| Compound | System | Theory | Remark | Result |
|---|---|---|---|---|
| the aqueous cleavage of the Si-O bond of Si(OH)3-OSO2OH (a cluster model of SiO2 in sulfuric acid) by H2PO4⁻ | 3 further explicit waters, etchant at 1 mol/L, associative path | LC-ωPBE-D3(BJ)/SMD//B3LYP-D4 | this method missed its lab check; the change with temperature is unreliable | log10 of the Eyring rate constant per bond (s⁻¹) at 80 °C and 1 M etchant 8.7; log10 of the Eyring rate constant per bond (s⁻¹) at 160 °C and 1 M etchant 9.4 |
| Ge-Si bond oxidation by H2O2 + NH3 in water (SiGe, cluster model Ge(SiH3)2(OH)-SiH3) | extra explicit H2O: 3, etchant: 1 M and preassociated, oxidation: multistep | LC-ωPBE-D3(BJ)/SMD//B3LYP-D4 | this method missed its lab check; the change with temperature is unreliable; ωB97M-V's barriers for Ge and SiGe are far above those from measured etch rates | log₁₀(k_TST/s⁻¹) per bond (80 °C, [preassociated etchant] = 1 M) -0.7 |
| Ti-N cleavage by aqueous OH⁻ etchant on surface-oxidized Ti nitride (surface cluster model TiF3-NH2) | 3 additional explicit water molecules, 1 M etchant, hydrolysis | LC-ωPBE-D3(BJ)/SMD//B3LYP-D4 | this method missed its lab check; the change with temperature is unreliable; the metal has fewer neighbors than in many solids, so may react far more easily than its film; the metal may hold too few waters; ωB97M-V's barriers on metals are below measured ones | log10 of the Eyring rate constant per bond (s⁻¹) at 80 °C and 1 M etchant 8.1 |
| aqueous reaction of HF with Si(NHSiH3)2(NH2)–NHSiH3 (a molecular model of silicon nitride) to cleave the Si–N linkage | extra explicit waters: 3, etchant: 1 M, mechanism: associative | r2SCAN-D4/SMD//B3LYP-D4 | this method missed its lab check; probably overstates the barrier, as another protonated group would leave first; ωB97M-V's Si-N barriers are far below those from measured etch rates | log10 of the Eyring rate constant per bond (s⁻¹) at 25 °C and 1 M etchant 1.6 |
| aqueous cleavage of the Si-O bond of Si(OH)2-O in the ring Si(OH)2O(SiH2O) (a cluster model of strained SiO2) by HO2⁻ (keeping its O-O bond) | extra explicit waters: 3, etchant: 1 M, mechanism: associative | LC-ωPBE-D3(BJ)/SMD//B3LYP-D4 | this method missed its lab check; the change with temperature is unreliable; another of the molecules may react from a side branch more easily | log10 of the Eyring rate constant per bond (s⁻¹) at 80 °C and 1 M etchant 7.5 |
| reaction in which HO2⁻ in water oxidizes the silicon–silicon bond of the Si model cluster SiF3-SiH2OH | multistep oxidation in 1 M etchant with 3 extra explicit solvent waters | ωB97M-V/C-PCM//B3LYP-D4 | this method missed its lab check; the change with temperature is unreliable | log10 of the Eyring rate constant per bond (s⁻¹) at 80 °C and 1 M etchant 2.7 |
| the aqueous cleavage of the Si-O bond of SiF-O at a bridgehead of the cage Si(OSiH2O)3SiH (a cluster model of SiO2) by HF | 3 further explicit waters, etchant at 1 mol/L, associative path | LC-ωPBE-D3(BJ)/SMD//B3LYP-D4 | this method missed its lab check; the change with temperature is unreliable | log10 of the Eyring rate constant per bond (s⁻¹) at 80 °C and 1 M etchant 2.8 |
| the aqueous cleavage of the Ti-O bond of Ti(OH)3-OTi(OH)3 (a cluster model of TiO2) by OH⁻ | 2 further explicit waters, etchant at 1 mol/L, hydrolysis | ωB97M-V/C-PCM//B3LYP-D4 | this method missed its lab check; the change with temperature is unreliable; the metal has fewer neighbors than in many solids, so may react far more easily than its film; the metal may hold too few waters; ωB97M-V's barriers on metals are below measured ones; forms with a further bridge, which can be much lower, were left out | log10 of the Eyring rate constant per bond (s⁻¹) at 80 °C and 1 M etchant 7.0 |
| acid-hydrolytic breaking of the Si-H bond of SiH2(SiH3)-H by H3O⁺ in water, a cluster representing silicon | 3 more waters included explicitly, 1 mol dm⁻³ etchant, proceeds directly with no adduct | r2SCAN-D4/SMD//B3LYP-D4 | this method missed its lab check; the change with temperature is unreliable; probably too high, as the hydronium must stay beside the bond | log10 of the Eyring rate constant per bond (s⁻¹) at 80 °C and 1 M etchant -6.3; log10 of the Eyring rate constant per bond (s⁻¹) at 160 °C and 1 M etchant -4.4 |
| cleavage of the Si–H bond in SiH(SiH3)F-H (Si cluster model) by aqueous OH⁻ | extra explicit waters: 3, etchant: 1 M, mechanism: associative | PBE0-D3(BJ)/SMD//B3LYP-D4 | this method missed its lab check; the change with temperature is unreliable; another path, with a much lower barrier, may be taken instead; rough, as its top isn't a saddle | log10 of the Eyring rate constant per bond (s⁻¹) at 80 °C and 1 M etchant 7.2 |
| hydrolytic cleavage of Si(CH3)F2-OSiH3 (model cluster for low-k SiOCH) at its Si–O bond with the aid of H3PO4 in aqueous medium | extra explicit waters: 3, etchant: 1 M, mechanism: associative | r2SCAN-D4/SMD//B3LYP-D4 | this method missed its lab check; the change with temperature is unreliable | log10 of the Eyring rate constant per bond (s⁻¹) at 80 °C and 1 M etchant 3.2; log10 of the Eyring rate constant per bond (s⁻¹) at 160 °C and 1 M etchant 3.1 |
| the aqueous cleavage of the Mo-O bond of MoO2(OH)-OMoO2OH (a cluster model of MoO3) by NH3 | 3 further explicit waters, etchant at 1 mol/L, a path on which the metal first binds the new group | LC-ωPBE-D3(BJ)/SMD//B3LYP-D4 | this method missed its lab check; the change with temperature is unreliable; B3LYP-D4 and ωB97M-V disagree, so the saddle may be misplaced; the metal has fewer neighbors than in many solids, so may react far more easily than its film; the metal may hold too few waters; ωB97M-V's barriers on metals are below measured ones; forms with a further bridge, which can be much lower, were left out | log10 of the Eyring rate constant per bond (s⁻¹) at 80 °C and 1 M etchant 3.0 |
| aqueous cleavage of the B-O bond of B(OH)F-OSi(OH)3 (a cluster model of borosilicate glass) by F⁻ with NH4⁺ | 1 M pre-complexed etchant, +3 explicit H2O, associative route | PBE0-D3(BJ)/SMD//B3LYP-D4 | this method missed its lab check; the change with temperature is unreliable; rough, as its top isn't a saddle | log₁₀(k_TST/s⁻¹) per bond (80 °C, [preassociated etchant] = 1 M) 1.4 |
| H2O2-induced oxidation in water of the Cd–Se linkage in a Cd(OH)(H2O)2–SeH cluster representing CdSe | multistep oxidation in 1 M etchant with 3 extra explicit solvent waters | r2SCAN-D4/SMD//B3LYP-D4 | this method missed its lab check; the change with temperature is unreliable; the metal has fewer neighbors than in many solids, so may react far more easily than its film; the metal may hold too few waters; ωB97M-V's barriers on metals are below measured ones | log10 of the Eyring rate constant per bond (s⁻¹) at 80 °C and 1 M etchant 4.0 |
| the aqueous cleavage of the Si-O bond of Si(OH)3-OH by acid hydrolysis with H3O⁺ | 4 further explicit waters, etchant at 1 mol/L, associative path | PBE0-D3(BJ)/SMD//B3LYP-D4 | this method missed its lab check; the change with temperature is unreliable; probably too high, as the hydronium must stay beside the bond | log10 of the Eyring rate constant per bond (s⁻¹) at 80 °C and 1 M etchant 1.2; log10 of the Eyring rate constant per bond (s⁻¹) at 160 °C and 1 M etchant 1.4 |
| wet-etch step in which H3PO4 in water breaks the Y-O bond of the Y2O3 cluster model Y(OH)F(H2O)-OY(OH)2(H2O) | plus 3 explicit H2O, etchant conc. 1 M, route beginning with attachment of the incoming group to the metal | r2SCAN-D4/SMD//B3LYP-D4 | this method missed its lab check; the change with temperature is unreliable; the vibrations don't confirm a saddle; the metal has fewer neighbors than in many solids, so may react far more easily than its film; the metal may hold too few waters; ωB97M-V's barriers on metals are below measured ones; forms with a further bridge, which can be much lower, were left out | log10 of the Eyring rate constant per bond (s⁻¹) at 80 °C and 1 M etchant 7.4; log10 of the Eyring rate constant per bond (s⁻¹) at 160 °C and 1 M etchant 8.2 |
| Si-C scission of SiF3-CH2OH by F⁻ in water, modelling a low-k film before or after plasma exposure | extra explicit waters: 3, etchant: 1 M, mechanism: associative | PBE0-D3(BJ)/SMD//B3LYP-D4 | this method missed its lab check; the change with temperature is unreliable | log10 of the Eyring rate constant per bond (s⁻¹) at 80 °C and 1 M etchant -5.2 |
| the aqueous cleavage of the Ta-O bond of TaO(OH)2-OTaO(OH)2 (a cluster model of Ta2O5) by acid hydrolysis with H3O⁺ | 6 further explicit waters, etchant at 1 mol/L, hydrolysis | LC-ωPBE-D3(BJ)/SMD//B3LYP-D4 | this method missed its lab check; the change with temperature is unreliable; the metal has fewer neighbors than in many solids, so may react far more easily than its film; the metal may hold too few waters; ωB97M-V's barriers on metals are below measured ones; forms with a further bridge, which can be much lower, were left out | log10 of the Eyring rate constant per bond (s⁻¹) at 80 °C and 1 M etchant 3.0; log10 of the Eyring rate constant per bond (s⁻¹) at 160 °C and 1 M etchant 4.9 |
| the aqueous cleavage of the Ge-Si bond of Ge(OH)2-Si on an edge of a ten-atom cage cut from silicon and capped with H, as on a (100) face, with Si elsewhere (a cluster model of SiGe) by F⁻ | 3 further explicit waters, etchant at 1 mol/L, associative path | LC-ωPBE-D3(BJ)/SMD//B3LYP-D4 | this method missed its lab check; the change with temperature is unreliable; ωB97M-V's barriers for Ge and SiGe are far above those from measured etch rates | log10 of the Eyring rate constant per bond (s⁻¹) at 80 °C and 1 M etchant -9.2 |
| Si–N bond cleavage in Si(NH2)F2-N(SiH3)2 (a silicon nitride cluster model) by HF2⁻ with NH4⁺ in aqueous solution | 1 M pre-complexed etchant, +3 explicit H2O, associative route | ωB97M-V/C-PCM//B3LYP-D4 | this method missed its lab check; the change with temperature is unreliable; probably overstates the barrier, as another protonated group would leave first; ωB97M-V's Si-N barriers are far below those from measured etch rates | log₁₀(k_TST/s⁻¹) per bond (80 °C, [preassociated etchant] = 1 M) 5.6 |
| aqueous Ge-O scission with H3PO4 as the etching species (Ge(OH)3-OSiH3 cluster for SiGe oxide) | no explicit water beyond the model, etchant concentration 1 mol·L⁻¹, associative mechanism | LC-ωPBE-D3(BJ)/SMD//B3LYP-D4 | this method missed its lab check; the change with temperature is unreliable | log10 of the Eyring rate constant per bond (s⁻¹) at 80 °C and 1 M etchant 4.5; log10 of the Eyring rate constant per bond (s⁻¹) at 160 °C and 1 M etchant 4.2 |
| the aqueous cleavage of the Si-N bond of Si(NH2)3-NH2 (a cluster model of silicon nitride) by F⁻ | no further explicit waters, etchant at 1 mol/L, associative path | LC-ωPBE-D3(BJ)/SMD//B3LYP-D4 | this method missed its lab check; the change with temperature is unreliable; with so few waters the barrier may be far off; ωB97M-V's Si-N barriers are far below those from measured etch rates | log10 of the Eyring rate constant per bond (s⁻¹) at 80 °C and 1 M etchant -6.3 |
| wet-etch step in which HF in water breaks the Ti-O bond of the TiO2 cluster model Ti(OH)3-OTi(OH)3 | no further explicit waters, etchant at 1 mol/L, a path on which the metal first binds the new group | PBE0-D3(BJ)/SMD//B3LYP-D4 | this method missed its lab check; the change with temperature is unreliable; the metal has fewer neighbors than in many solids, so may react far more easily than its film; the metal may hold too few waters; ωB97M-V's barriers on metals are below measured ones; forms with a further bridge, which can be much lower, were left out | log10 of the Eyring rate constant per bond (s⁻¹) at 80 °C and 1 M etchant 3.7 |
| the aqueous cleavage of the Si-Si bond of SiF3-Si(SiH3)(GeH3)2 (a cluster model of SiGe) by water | 3 further explicit waters, in pure water, associative path | PBE0-D3(BJ)/SMD//B3LYP-D4 | this method missed its lab check; the change with temperature is unreliable | common logarithm of the transition-state theory (TST) rate per bond per second in pure water at 80 °C 1.0; common logarithm of the transition-state theory (TST) rate per bond per second in pure water at 160 °C 1.6 |
| splitting of the silicon model compound Si(SiH3)(OH)2-SiH3 at the Si-Si bond by the HF2⁻ anion in water | etchant 1 mol dm⁻³, 1 additional explicit solvent water, associative mechanism | ωB97M-V/C-PCM//B3LYP-D4 | this method missed its lab check; the change with temperature is unreliable; with so few waters the barrier may be far off | log10 of the Eyring rate constant per bond (s⁻¹) at 80 °C and 1 M etchant 4.4 |
| splitting of the silicon model compound SiH(SiH3)2-SiH3 at the Si-Si bond by the HF2⁻ anion in water | no further explicit waters, etchant at 1 mol/L, direct path with no adduct | DLPNO-CCSD(T)/CBS//B3LYP-D4 plus ωB97M-V/SMD solvation | this method missed its lab check; the change with temperature is unreliable; B3LYP-D4 and ωB97M-V disagree, so the saddle may be misplaced; a lower path may exist; with so few waters the barrier may be far off | log10 of the Eyring rate constant per bond (s⁻¹) at 80 °C and 1 M etchant -1.7 |
| the aqueous cleavage of the Si-F bond of Si(SiH3)3-F (a cluster model of silicon after a halogen's etch) by acid hydrolysis with H3O⁺ | 2 further explicit waters, etchant at 1 mol/L, direct path with no adduct | LC-ωPBE-D3(BJ)/SMD//B3LYP-D4 | this method missed its lab check; the change with temperature is unreliable; probably too high, as the hydronium must stay beside the bond | log10 of the Eyring rate constant per bond (s⁻¹) at 80 °C and 1 M etchant 0.3; log10 of the Eyring rate constant per bond (s⁻¹) at 160 °C and 1 M etchant 1.1 |
| H3O⁺-mediated Si–O bond hydrolysis in Si(OSiH3)(OH)2–OSiH3 (SiO2 cluster model) in aqueous solution | no explicit water beyond the model, etchant concentration 1 mol·L⁻¹, associative mechanism | r2SCAN-D4/SMD//B3LYP-D4 | this method missed its lab check; the change with temperature is unreliable; with so few waters the barrier may be far off | log10 of the Eyring rate constant per bond (s⁻¹) at 80 °C and 1 M etchant 0.1; log10 of the Eyring rate constant per bond (s⁻¹) at 160 °C and 1 M etchant 1.4 |
| the aqueous cleavage of the Si-O bond of Si(OH)2F-OSiH3 (a cluster model of SiO2) by water | 1 further explicit water, in pure water, associative path | DLPNO-CCSD(T)/CBS//B3LYP-D4 plus ωB97M-V/SMD solvation | this method missed its lab check; the change with temperature is unreliable | common logarithm of the transition-state theory (TST) rate per bond per second in pure water at 80 °C -2.1; common logarithm of the transition-state theory (TST) rate per bond per second in pure water at 160 °C -0.9 |
| the aqueous cleavage of the Si-O bond of Si(CH3)(OH)2-OSiH3 (a cluster model of a low-k organosilicate) by H3PO4 | no further explicit waters, etchant at 1 mol/L, direct path with no adduct | PBE0-D3(BJ)/SMD//B3LYP-D4 | this method missed its lab check; the change with temperature is unreliable | log10 of the Eyring rate constant per bond (s⁻¹) at 80 °C and 1 M etchant -3.1; log10 of the Eyring rate constant per bond (s⁻¹) at 160 °C and 1 M etchant -1.9 |
| Si–O bond-breaking reaction with two HF in aqueous etching of SiO2, modeled by the Si(OSiH3)(OH)F-OSiH3 cluster | 1 M pre-complexed etchant, +3 explicit H2O, associative route | ωB97M-V/C-PCM//B3LYP-D4 | this method missed its lab check; the change with temperature is unreliable | log₁₀(k_TST/s⁻¹) per bond (80 °C, [preassociated etchant] = 1 M) 2.1 |
| the aqueous cleavage of the Mo-O bond of MoO2(OH)-OMoO2OH (a cluster model of MoO3) by HF | 4 further explicit waters, etchant at 1 mol/L, a path on which the metal first binds the new group | ωB97M-V/C-PCM//B3LYP-D4 | this method missed its lab check; the change with temperature is unreliable; the metal has fewer neighbors than in many solids, so may react far more easily than its film; the metal may hold too few waters; ωB97M-V's barriers on metals are below measured ones; forms with a further bridge, which can be much lower, were left out | log10 of the Eyring rate constant per bond (s⁻¹) at 80 °C and 1 M etchant 4.8 |